DFT results

Within HSE06, the yttrium-magnesium pair (YAl–MgAl) in α-Al2O3 is found to have a total magnetization for charge state q = +2 of 3 μ_B, a total magnetization for charge state q = +1 of 2 μ_B, a total magnetization for charge state q = 0 of 1 μ_B and a total magnetization for charge state q = -1 of 0 μ_B.
Within r2SCAN+U, the Ga2CrMoO6 (100) surface (C2/c, no. 15) (Ga termination above O) is found to have a displacement of surface gallium atoms away from the middle of the slab of -0.65 angstrom.
the BaPt2Ga2 (110) surface (P21/c, no. 14) (Ba termination above BaGa) was studied in r2SCAN, where its E_surf equals 0.78 J/m².
Within r2SCAN with HSE06 band edges, O vacancy in alpha-Bi2O3 (P21/c) (site 4e at 0.28 0.2 0.21, in the growth that favours it most) (remark: further charges may be stable) is found to have a formation energy (charge +2, Fermi level at VBM) of -2.76 eV, a formation energy (charge +1, Fermi level at VBM) of -0.60 eV, a formation energy (charge 0, Fermi level at VBM) of 1.47 eV, a formation energy (charge -1, Fermi level at VBM) of 4.29 eV and a formation energy (charge -2, Fermi level at VBM) of 6.90 eV.